Computed values

## VCrBr6, sheet
PET-OMat-S (machine-learned potential) results
remark: doubtful: the cell and its end members may not have kept one structure
energy of mixing from CrBr3 and VBr3 as such sheets: 6.513 meV/atom